Computed values

tetragonal In5IrCe in P4/mmm, Mn at the Ir position, 1/4 substitution / DFT (r2SCAN) (remark: doubtful) / net spin moment of the cell 5.98 μB